Relaxed structures from a DFT study of Ta on Ti's site at the prismatic ⟨a⟩ edge dislocation in Ti (P63/mmc)

They can include metastable forms and reference structures, such as a clean host or a free molecule. Learned potentials proposed many of the starting structures, and made any amorphous part.

The defect in the dipole's cell (TaTi647), relaxed in PBEsol with the first 420 atoms held:
648
Lattice="39.0903 0 0 1.3669 30.2865 0 0 0 9.1859" pbc="T T T"
Ti 32.385 1.411 0.001
Ti 35.373 1.464 0.001
Ti 38.375 1.549 0.001
Ti 2.349 1.72 0.001
Ti 17.387 1.731 0.001
Ti 5.351 1.794 0.001
Ti 8.366 1.8 0.001
Ti 11.387 1.804 0.001
Ti 14.396 1.802 0.001
Ti 24.913 3.932 0.001
Ti 27.893 3.876 0.001
Ti 30.874 3.868 0.001
Ti 33.861 3.909 0.001
Ti 21.937 4.013 0.001
Ti 36.849 3.979 0.001
Ti 0.764 4.079 0.001
Ti 18.945 4.115 0.001
Ti 3.854 4.269 0.001
Ti 6.862 4.295 0.001
Ti 9.87 4.295 0.001
Ti 12.877 4.305 0.001
Ti 15.878 4.289 0.001
Ti 26.432 6.398 0.001
Ti 29.382 6.362 0.001
Ti 32.337 6.375 0.001
Ti 35.302 6.436 0.001
Ti 23.477 6.478 0.001
Ti 38.282 6.525 0.001
Ti 2.228 6.642 0.002
Ti 20.506 6.574 0.001
Ti 17.483 6.685 0.001
Ti 5.391 6.898 0.001
Ti 8.375 6.884 0.002
Ti 11.351 6.891 0.001
Ti 14.333 6.92 0.001
Ti 27.943 8.894 0.002
Ti 30.827 8.877 0.002
Ti 33.71 8.913 0.002
Ti 25.071 8.961 0.001
Ti 36.578 9 0.001
Ti 22.211 9.059 0.001
Ti 39.423 9.109 0.001
Ti 19.377 9.171 0.001
Ti 3.113 9.296 0.001
Ti 16.602 9.344 0.001
Ti 5.839 9.607 0.001
Ti 8.523 9.632 0
Ti 11.192 9.638 0.001
Ti 13.875 9.627 0
Ti 32.224 11.43 0.001
Ti 35.054 11.508 0.001
Ti 37.869 11.627 0.001
Ti 20.923 11.703 0.001
Ti 1.561 11.802 0.001
Ti 18.141 11.864 0.001
Ti 4.327 12.024 0.001
Ti 15.372 12.058 0
Ti 7.117 12.158 0
Ti 9.85 12.176 0
Ti 12.583 12.172 0
Ti 36.386 14.142 0.001
Ti 39.161 14.312 0.001
Ti 2.85 14.49 0
Ti 16.836 14.532 0
Ti 5.649 14.619 0
Ti 14.035 14.642 0
Ti 8.451 14.713 0
Ti 11.234 14.721 0
Ti 37.693 16.821 0.001
Ti 1.383 16.986 0.001
Ti 4.19 17.102 0
Ti 15.478 17.134 0
Ti 7.008 17.199 0
Ti 12.66 17.216 0
Ti 9.834 17.254 0
Ti 38.987 19.47 0.001
Ti 2.712 19.585 0
Ti 5.546 19.679 0
Ti 8.393 19.742 0
Ti 14.098 19.705 0
Ti 11.25 19.751 0
Ti 1.205 22.046 0.001
Ti 4.048 22.139 0
Ti 6.919 22.209 0
Ti 9.806 22.24 0
Ti 12.693 22.23 0
Ti 38.474 24.483 0.001
Ti 2.381 24.583 0.001
Ti 5.343 24.656 0.001
Ti 8.299 24.703 0.001
Ti 11.252 24.716 0.001
Ti 14.201 24.69 0
Ti 39.858 26.967 0.001
Ti 3.774 27.076 0.001
Ti 6.763 27.138 0.001
Ti 15.732 27.129 0.001
Ti 9.754 27.17 0.001
Ti 12.748 27.167 0.001
Ti 38.268 29.313 0.001
Ti 2.236 29.48 0.001
Ti 5.241 29.573 0.001
Ti 8.236 29.614 0.001
Ti 11.249 29.623 0.001
Ti 14.257 29.614 0.001
Ti 17.243 29.571 0.001
Ti 33.896 0.686 2.298
Ti 36.899 0.769 2.298
Ti 0.867 0.935 2.298
Ti 3.864 1.004 2.298
Ti 6.856 1.041 2.298
Ti 9.875 1.048 2.298
Ti 12.889 1.037 2.298
Ti 15.872 0.995 2.297
Ti 26.385 3.129 2.298
Ti 29.379 3.104 2.298
Ti 32.376 3.125 2.298
Ti 23.403 3.187 2.298
Ti 35.368 3.178 2.298
Ti 20.412 3.292 2.297
Ti 38.373 3.281 2.298
Ti 2.346 3.454 2.298
Ti 5.339 3.489 2.298
Ti 8.357 3.471 2.298
Ti 11.383 3.473 2.298
Ti 14.395 3.491 2.297
Ti 17.376 3.454 2.297
Ti 24.949 5.619 2.298
Ti 27.9 5.572 2.298
Ti 30.854 5.567 2.298
Ti 33.814 5.604 2.298
Ti 22 5.694 2.297
Ti 36.776 5.669 2.298
Ti 0.678 5.772 2.298
Ti 19.022 5.796 2.297
Ti 3.771 5.925 2.298
Ti 6.843 5.861 2.298
Ti 9.865 5.852 2.298
Ti 12.887 5.869 2.298
Ti 15.95 5.94 2.297
Ti 29.377 8.042 2.298
Ti 23.627 8.146 2.298
Ti 26.494 8.072 2.298
Ti 32.266 8.056 2.298
Ti 35.148 8.111 2.298
Ti 20.787 8.239 2.297
Ti 38.002 8.199 2.298
Ti 1.756 8.311 2.298
Ti 7.156 8.42 2.299
Ti 9.861 8.409 2.297
Ti 12.566 8.43 2.298
Ti 17.958 8.35 2.297
Ti 4.507 8.522 2.297
Ti 15.214 8.545 2.297
Ti 30.805 10.533 2.298
Ti 33.66 10.571 2.298
Ti 22.278 10.708 2.297
Ti 36.501 10.655 2.298
Ti 19.467 10.822 2.297
Ti 39.325 10.765 2.298
Ti 3.027 10.933 2.298
Ti 8.491 11.031 2.296
Ti 11.216 11.036 2.297
Ti 16.682 10.976 2.297
Ti 5.783 11.106 2.297
Ti 13.925 11.126 2.296
Ti 35.032 13.135 2.298
Ti 37.844 13.247 2.298
Ti 1.539 13.408 2.297
Ti 18.159 13.468 2.297
Ti 4.312 13.583 2.297
Ti 15.382 13.616 2.296
Ti 7.101 13.678 2.296
Ti 9.845 13.676 2.296
Ti 12.59 13.691 2.296
Ti 39.16 15.911 2.297
Ti 2.842 16.089 2.297
Ti 5.642 16.208 2.297
Ti 14.029 16.231 2.296
Ti 8.444 16.283 2.297
Ti 11.225 16.29 2.296
Ti 1.352 18.601 2.297
Ti 4.16 18.729 2.297
Ti 6.988 18.82 2.297
Ti 12.653 18.835 2.297
Ti 15.484 18.76 2.297
Ti 9.82 18.866 2.297
Ti 38.881 21.12 2.297
Ti 2.621 21.239 2.297
Ti 5.482 21.335 2.297
Ti 8.358 21.395 2.297
Ti 11.242 21.402 2.297
Ti 14.12 21.357 2.297
Ti 39.953 23.716 2.297
Ti 3.851 23.811 2.297
Ti 6.816 23.886 2.297
Ti 9.772 23.919 2.297
Ti 12.721 23.905 2.297
Ti 38.375 26.168 2.297
Ti 2.291 26.268 2.297
Ti 5.279 26.346 2.297
Ti 8.265 26.399 2.297
Ti 11.247 26.414 2.297
Ti 14.226 26.38 2.297
Ti 36.784 28.528 2.297
Ti 39.85 28.698 2.297
Ti 3.764 28.789 2.297
Ti 6.75 28.849 2.297
Ti 15.731 28.833 2.297
Ti 9.744 28.885 2.297
Ti 12.745 28.879 2.297
Ti 32.385 1.41 4.594
Ti 35.373 1.464 4.594
Ti 38.375 1.549 4.594
Ti 2.349 1.72 4.594
Ti 17.387 1.73 4.594
Ti 5.351 1.794 4.594
Ti 8.366 1.8 4.594
Ti 11.387 1.803 4.594
Ti 14.396 1.802 4.594
Ti 24.913 3.932 4.594
Ti 27.893 3.875 4.594
Ti 30.874 3.868 4.594
Ti 33.861 3.909 4.594
Ti 21.937 4.013 4.594
Ti 36.849 3.979 4.594
Ti 0.764 4.079 4.594
Ti 18.945 4.115 4.594
Ti 3.854 4.269 4.594
Ti 6.862 4.295 4.594
Ti 9.87 4.295 4.594
Ti 12.877 4.305 4.594
Ti 15.878 4.289 4.594
Ti 26.432 6.398 4.594
Ti 29.382 6.362 4.594
Ti 32.337 6.375 4.594
Ti 35.302 6.436 4.594
Ti 23.477 6.478 4.594
Ti 38.282 6.525 4.594
Ti 2.228 6.642 4.595
Ti 20.506 6.574 4.594
Ti 17.483 6.685 4.594
Ti 5.39 6.898 4.594
Ti 8.375 6.884 4.595
Ti 11.351 6.89 4.594
Ti 14.332 6.92 4.594
Ti 27.943 8.894 4.594
Ti 30.827 8.877 4.595
Ti 33.71 8.913 4.595
Ti 25.071 8.961 4.594
Ti 36.578 9 4.594
Ti 22.211 9.059 4.594
Ti 39.423 9.109 4.594
Ti 19.377 9.171 4.594
Ti 3.113 9.296 4.594
Ti 16.602 9.344 4.594
Ti 5.839 9.607 4.594
Ti 8.523 9.632 4.593
Ti 11.192 9.638 4.594
Ti 13.875 9.628 4.593
Ti 32.224 11.43 4.594
Ti 35.054 11.508 4.594
Ti 37.869 11.626 4.594
Ti 20.923 11.703 4.594
Ti 1.561 11.802 4.594
Ti 18.142 11.864 4.594
Ti 4.327 12.024 4.593
Ti 15.372 12.058 4.593
Ti 7.117 12.158 4.593
Ti 9.85 12.176 4.593
Ti 12.583 12.172 4.593
Ti 36.386 14.142 4.594
Ti 39.161 14.313 4.594
Ti 2.85 14.49 4.593
Ti 16.836 14.532 4.593
Ti 5.649 14.619 4.593
Ti 14.035 14.642 4.593
Ti 8.451 14.714 4.593
Ti 11.234 14.721 4.593
Ti 37.693 16.821 4.594
Ti 1.383 16.986 4.594
Ti 4.19 17.102 4.593
Ti 15.478 17.134 4.593
Ti 7.008 17.199 4.593
Ti 12.66 17.216 4.593
Ti 9.834 17.254 4.593
Ti 38.987 19.47 4.594
Ti 2.712 19.585 4.593
Ti 5.546 19.679 4.593
Ti 8.393 19.742 4.593
Ti 14.098 19.705 4.593
Ti 11.25 19.751 4.593
Ti 1.205 22.046 4.594
Ti 4.048 22.139 4.593
Ti 6.919 22.209 4.593
Ti 9.806 22.24 4.593
Ti 12.693 22.23 4.593
Ti 38.474 24.483 4.594
Ti 2.381 24.582 4.593
Ti 5.343 24.656 4.594
Ti 8.299 24.703 4.593
Ti 11.252 24.716 4.593
Ti 14.201 24.69 4.593
Ti 39.858 26.967 4.594
Ti 3.774 27.076 4.594
Ti 6.763 27.138 4.594
Ti 15.732 27.129 4.594
Ti 9.754 27.17 4.594
Ti 12.748 27.167 4.594
Ti 38.268 29.313 4.594
Ti 2.236 29.48 4.594
Ti 5.241 29.573 4.594
Ti 8.236 29.614 4.594
Ti 11.249 29.623 4.594
Ti 14.257 29.615 4.594
Ti 17.243 29.571 4.594
Ti 33.896 0.685 6.891
Ti 36.899 0.769 6.89
Ti 0.867 0.935 6.891
Ti 3.864 1.004 6.89
Ti 6.856 1.041 6.891
Ti 9.875 1.048 6.891
Ti 12.889 1.037 6.89
Ti 15.872 0.995 6.89
Ti 26.385 3.129 6.891
Ti 29.379 3.104 6.891
Ti 32.376 3.125 6.891
Ti 23.403 3.187 6.89
Ti 35.368 3.178 6.891
Ti 20.412 3.292 6.89
Ti 38.373 3.281 6.891
Ti 2.346 3.454 6.891
Ti 5.339 3.489 6.891
Ti 8.357 3.471 6.891
Ti 11.383 3.473 6.891
Ti 14.395 3.491 6.89
Ti 17.376 3.454 6.89
Ti 24.949 5.619 6.891
Ti 27.901 5.572 6.891
Ti 30.854 5.567 6.891
Ti 33.814 5.604 6.891
Ti 22 5.694 6.89
Ti 36.776 5.669 6.891
Ti 0.678 5.773 6.891
Ti 19.022 5.796 6.89
Ti 3.771 5.925 6.891
Ti 6.843 5.861 6.89
Ti 9.865 5.852 6.891
Ti 12.887 5.869 6.891
Ti 15.95 5.94 6.89
Ti 29.377 8.042 6.891
Ti 23.627 8.146 6.891
Ti 26.494 8.072 6.891
Ti 32.266 8.056 6.891
Ti 35.148 8.111 6.891
Ti 20.787 8.239 6.89
Ti 38.002 8.199 6.891
Ti 1.756 8.311 6.891
Ti 7.156 8.42 6.893
Ti 9.861 8.409 6.89
Ti 12.566 8.43 6.89
Ti 17.958 8.35 6.89
Ti 4.507 8.522 6.89
Ti 15.214 8.545 6.89
Ti 30.805 10.533 6.891
Ti 33.66 10.571 6.891
Ti 22.278 10.708 6.89
Ti 36.501 10.655 6.891
Ti 19.467 10.822 6.89
Ti 39.325 10.765 6.891
Ti 3.027 10.933 6.891
Ti 8.491 11.031 6.889
Ti 11.216 11.037 6.89
Ti 16.682 10.977 6.89
Ti 5.783 11.106 6.89
Ti 13.925 11.126 6.889
Ti 35.033 13.135 6.891
Ti 37.844 13.247 6.891
Ti 1.539 13.408 6.89
Ti 18.159 13.468 6.89
Ti 4.312 13.583 6.89
Ti 15.382 13.616 6.889
Ti 7.101 13.678 6.889
Ti 9.845 13.676 6.89
Ti 12.59 13.691 6.889
Ti 39.16 15.911 6.89
Ti 2.842 16.089 6.89
Ti 5.642 16.209 6.89
Ti 14.029 16.231 6.89
Ti 8.444 16.283 6.89
Ti 11.226 16.29 6.89
Ti 1.352 18.601 6.89
Ti 4.16 18.729 6.89
Ti 6.988 18.82 6.89
Ti 12.653 18.835 6.89
Ti 15.484 18.76 6.89
Ti 9.82 18.866 6.89
Ti 38.881 21.12 6.891
Ti 2.621 21.239 6.89
Ti 5.482 21.335 6.89
Ti 8.358 21.395 6.89
Ti 11.242 21.402 6.89
Ti 14.12 21.357 6.89
Ti 39.953 23.716 6.89
Ti 3.851 23.811 6.89
Ti 6.816 23.886 6.89
Ti 9.772 23.919 6.89
Ti 12.721 23.905 6.89
Ti 38.375 26.168 6.89
Ti 2.291 26.268 6.89
Ti 5.279 26.346 6.89
Ti 8.265 26.399 6.89
Ti 11.247 26.414 6.89
Ti 14.226 26.38 6.89
Ti 36.784 28.528 6.89
Ti 39.85 28.698 6.89
Ti 3.764 28.789 6.89
Ti 6.75 28.849 6.89
Ti 15.731 28.832 6.89
Ti 9.744 28.885 6.89
Ti 12.745 28.879 6.89
Ti 26.391 1.42 0.001
Ti 29.388 1.388 0.001
Ti 23.409 1.484 0.001
Ti 20.42 1.577 0.001
Ti 29.387 11.418 0.001
Ti 26.555 11.477 0.001
Ti 23.729 11.572 0.001
Ti 27.994 14.008 0.001
Ti 30.787 13.976 0.001
Ti 33.586 14.033 0.001
Ti 25.191 14.096 0.001
Ti 22.401 14.228 0.001
Ti 19.621 14.384 0.001
Ti 26.642 16.617 0
Ti 29.398 16.577 0
Ti 32.14 16.577 0.001
Ti 34.924 16.655 0.001
Ti 23.86 16.752 0
Ti 21.081 16.899 0.001
Ti 18.289 17.033 0
Ti 25.33 19.228 0.001
Ti 30.765 19.226 0.001
Ti 33.467 19.152 0
Ti 36.208 19.305 0.001
Ti 22.565 19.393 0
Ti 19.758 19.528 0.001
Ti 16.933 19.625 0.001
Ti 34.742 21.742 0.002
Ta 26.788 21.845 0.003
Ti 29.455 21.848 0
Ti 24.057 21.867 0
Ti 37.468 21.934 0.001
Ti 21.253 21.994 0
Ti 18.423 22.094 0
Ti 15.567 22.176 0
Ti 35.34 24.344 0.001
Ti 23.082 24.443 0
Ti 26.147 24.401 0.001
Ti 29.229 24.41 0.001
Ti 32.277 24.413 0.001
Ti 20.1 24.546 0.001
Ti 17.146 24.629 0.001
Ti 24.723 26.828 0.001
Ti 27.73 26.792 0.001
Ti 30.758 26.796 0.001
Ti 33.795 26.783 0.001
Ti 36.793 26.791 0.001
Ti 21.705 26.944 0.001
Ti 18.711 27.056 0.001
Ti 29.246 29.229 0.001
Ti 32.27 29.223 0.001
Ti 23.255 29.336 0.001
Ti 26.243 29.265 0.001
Ti 35.272 29.253 0.001
Ti 20.235 29.473 0.001
Ti 24.875 0.689 2.299
Ti 27.877 0.658 2.297
Ti 30.893 0.656 2.297
Ti 21.878 0.772 2.298
Ti 18.856 0.917 2.297
Ti 27.95 10.546 2.298
Ti 25.107 10.611 2.297
Ti 29.376 13.033 2.297
Ti 26.551 13.098 2.298
Ti 32.21 13.053 2.298
Ti 23.739 13.195 2.297
Ti 20.939 13.321 2.297
Ti 30.778 15.546 2.297
Ti 27.984 15.581 2.298
Ti 33.581 15.618 2.297
Ti 25.183 15.685 2.294
Ti 36.381 15.737 2.297
Ti 22.398 15.832 2.297
Ti 19.619 15.99 2.297
Ti 16.835 16.132 2.296
Ti 26.644 18.14 2.303
Ti 29.397 18.086 2.291
Ti 32.13 18.091 2.297
Ti 34.909 18.2 2.298
Ti 23.874 18.334 2.3
Ti 37.67 18.413 2.297
Ti 21.102 18.514 2.296
Ti 18.306 18.656 2.296
Ti 28.098 20.628 2.303
Ti 30.762 20.627 2.301
Ti 33.421 20.626 2.298
Ti 25.415 20.828 2.289
Ti 36.125 20.92 2.298
Ti 22.652 21.037 2.295
Ti 19.839 21.174 2.298
Ti 16.988 21.276 2.297
Ti 27.763 23.365 2.283
Ti 30.768 23.387 2.297
Ti 33.745 23.354 2.298
Ti 24.664 23.524 2.299
Ti 36.907 23.605 2.297
Ti 21.617 23.657 2.298
Ti 15.669 23.846 2.297
Ti 18.627 23.76 2.297
Ti 26.241 26.001 2.306
Ti 29.252 25.978 2.296
Ti 32.27 25.979 2.296
Ti 35.278 25.988 2.297
Ti 23.192 26.107 2.295
Ti 20.183 26.223 2.297
Ti 17.202 26.311 2.297
Ti 24.725 28.529 2.3
Ti 27.734 28.478 2.297
Ti 30.754 28.474 2.297
Ti 33.779 28.474 2.298
Ti 21.701 28.66 2.298
Ti 18.707 28.761 2.297
Ti 26.392 1.42 4.594
Ti 29.388 1.389 4.594
Ti 23.409 1.482 4.594
Ti 20.42 1.577 4.594
Ti 29.387 11.418 4.594
Ti 26.555 11.476 4.594
Ti 23.73 11.572 4.594
Ti 27.996 14.006 4.594
Ti 30.786 13.975 4.594
Ti 33.586 14.033 4.594
Ti 25.19 14.097 4.593
Ti 22.401 14.227 4.594
Ti 19.622 14.384 4.594
Ti 26.633 16.612 4.593
Ti 29.403 16.581 4.593
Ti 32.142 16.574 4.593
Ti 23.863 16.75 4.593
Ti 34.924 16.654 4.594
Ti 21.083 16.901 4.593
Ti 18.288 17.034 4.593
Ti 28.058 19.165 4.592
Ti 30.76 19.23 4.594
Ti 33.465 19.154 4.593
Ti 25.332 19.255 4.593
Ti 36.208 19.306 4.594
Ti 22.558 19.399 4.593
Ti 19.757 19.525 4.593
Ti 16.933 19.625 4.593
Ti 34.741 21.742 4.595
Ti 26.762 21.769 4.596
Ti 24.058 21.865 4.591
Ti 29.415 21.859 4.593
Ti 32.103 21.86 4.592
Ti 37.468 21.935 4.594
Ti 21.257 21.994 4.593
Ti 18.423 22.094 4.593
Ti 15.567 22.176 4.593
Ti 35.342 24.343 4.594
Ti 23.097 24.443 4.593
Ti 26.202 24.368 4.594
Ti 29.249 24.418 4.594
Ti 32.282 24.418 4.594
Ti 20.102 24.545 4.593
Ti 17.147 24.63 4.593
Ti 24.727 26.808 4.593
Ti 27.742 26.793 4.594
Ti 30.763 26.801 4.594
Ti 33.794 26.784 4.594
Ti 36.794 26.791 4.594
Ti 21.712 26.938 4.594
Ti 18.713 27.055 4.594
Ti 29.248 29.232 4.594
Ti 32.271 29.225 4.594
Ti 23.256 29.334 4.594
Ti 26.246 29.259 4.594
Ti 35.273 29.253 4.594
Ti 20.237 29.471 4.594
Ti 24.875 0.689 6.889
Ti 27.876 0.658 6.891
Ti 30.893 0.655 6.891
Ti 21.879 0.772 6.89
Ti 18.856 0.917 6.89
Ti 27.95 10.546 6.891
Ti 25.107 10.611 6.89
Ti 29.376 13.033 6.891
Ti 26.551 13.098 6.89
Ti 32.21 13.053 6.89
Ti 23.739 13.195 6.89
Ti 20.939 13.321 6.89
Ti 30.778 15.546 6.89
Ti 27.984 15.581 6.888
Ti 33.582 15.618 6.891
Ti 25.183 15.685 6.892
Ti 36.381 15.737 6.89
Ti 22.398 15.832 6.889
Ti 19.619 15.99 6.889
Ti 16.835 16.132 6.889
Ti 26.644 18.141 6.881
Ti 29.397 18.087 6.894
Ti 32.13 18.09 6.889
Ti 34.909 18.2 6.889
Ti 23.875 18.334 6.886
Ti 37.669 18.413 6.89
Ti 21.103 18.514 6.891
Ti 18.306 18.656 6.89
Ti 28.098 20.628 6.878
Ti 30.762 20.627 6.886
Ti 33.421 20.626 6.888
Ti 25.415 20.827 6.898
Ti 36.125 20.92 6.89
Ti 22.653 21.038 6.891
Ti 19.839 21.174 6.889
Ti 16.987 21.276 6.89
Ti 27.764 23.365 6.906
Ti 30.768 23.387 6.89
Ti 33.744 23.353 6.889
Ti 24.664 23.523 6.889
Ti 36.907 23.605 6.89
Ti 21.616 23.657 6.889
Ti 15.669 23.846 6.889
Ti 18.627 23.76 6.889
Ti 26.241 26 6.882
Ti 29.252 25.977 6.891
Ti 32.27 25.979 6.892
Ti 35.278 25.988 6.89
Ti 23.193 26.107 6.893
Ti 20.183 26.223 6.89
Ti 17.202 26.311 6.89
Ti 24.725 28.528 6.888
Ti 27.734 28.478 6.891
Ti 30.754 28.474 6.89
Ti 33.779 28.474 6.89
Ti 21.701 28.66 6.89
Ti 18.707 28.761 6.89
Ti 28.04 19.209 9.184
Ti 32.113 21.849 9.185
